DFT results

Within AFQMC, Mg2Si in Fm-3m (on the r2SCAN structure) is found to have a cohesive energy of 2.83 eV per atom.
Within r²SCAN+rVV10, FeB-type TiSi in Pnma is found to have a cohesive energy of 5.68 eV per atom.
ReB<sub>4</sub> in P6<sub>3</sub>/mmc was studied in r²SCAN+rVV10, where its cohesive energy equals 6.85 eV per atom.
In the lab, RuS2 (Pa-3) shows a cohesive energy of 4.88 eV per atom. Within RPA, laurite (RuS<sub>2</sub>) (single point on the r2SCAN geometry) is found to have a cohesive energy of 4.68 eV per atom.
Within r2SCAN, L21 SnCuRh<sub>2</sub> is found to have a cohesive energy of 4.88 eV per atom.
Within r²SCAN+rVV10, monoclinic KClO<sub>3</sub> is found to have a cohesive energy of 3.03 eV per atom.
Within r2SCAN, AuCu3-type Pd<sub>3</sub>Y is found to have a cohesive energy of 4.99 eV per atom.
Within r²SCAN+rVV10, A15 SnV<sub>3</sub> is found to have a cohesive energy of 4.73 eV per atom.
AlTa<sub>4</sub>C<sub>3</sub> MAX phase was studied in r2SCAN, where its cohesive energy equals 7.94 eV per atom.
Measurements on MoO3 (Pnma) find a cohesive energy of 2136 kJ/mol, or 5.535 eV per atom (orthorhombic, atomization energy at 0 K). α-MoO3 in Pnma was studied in r2SCAN, where its cohesive energy equals 5.56 eV per atom.
CsOH in Cmc2<sub>1</sub> was studied in r2SCAN, where its cohesive energy equals 3.35 eV per atom.
Cs<sub>3</sub>As in P6<sub>3</sub>cm was studied in r2SCAN, where its cohesive energy equals 1.65 eV per atom.
Measurements on GaF3 (R-3c) find a cohesive energy of 4.35 eV per atom (heats of formation). GaF<sub>3</sub> in R-3c was studied in r²SCAN+rVV10, where its cohesive energy equals 4.37 eV per atom.
Within RPA, Co<sub>3</sub>Lu in R-3m (single point on the r2SCAN geometry) is found to have a cohesive energy of 4.34 eV per atom.
Measurements on Ga2Se3 (phase not stated) find a cohesive energy of 3.37 eV per atom (heats of formation). beta-Ga<sub>2</sub>Se<sub>3</sub> in Cc was studied in r2SCAN, where its cohesive energy equals 3.36 eV per atom.
Measurements on CrF3 (R-3c) find a cohesive energy of 4.35 eV per atom (heats of formation). Within RPA, CrF3 in R-3c (on the r2SCAN+U structure) is found to have a cohesive energy of 4.34 eV per atom.
Within r²SCAN+rVV10, CsCl-type RuZr is found to have a cohesive energy of 7.05 eV per atom.
When PbCO3 (Pnma) is measured, the cohesive energy is 2358.3 kJ/mol (standard enthalpy of atomisation at 298 K). cerussite (PbCO<sub>3</sub>) in Pnma (single point on the r2SCAN geometry) was studied in diffusion Monte Carlo, where its cohesive energy equals 5.27 eV per atom.
Within r2SCAN, B2 GaRu is found to have a cohesive energy of 4.89 eV per atom.
Experimentally, InCuSe2 (I-42d) has a cohesive energy of 3.239 eV per atom (heat of atomization). α-InCuSe<sub>2</sub> was studied in r²SCAN+rVV10, where its cohesive energy equals 3.58 eV per atom.
Within r2SCAN, calciotantite (Ta<sub>4</sub>CaO<sub>11</sub>) is found to have a cohesive energy of 7.26 eV per atom.
TaCl<sub>4</sub> in C2/m was studied in r2SCAN, where its cohesive energy equals 4.20 eV per atom.
Within r2SCAN, ZnGd<sub>2</sub>BaO<sub>5</sub> in Pnma is found to have a cohesive energy of 5.95 eV per atom.
Hg<sub>2</sub>Pt in P4/mmm was studied in r²SCAN+rVV10, where its cohesive energy equals 2.63 eV per atom.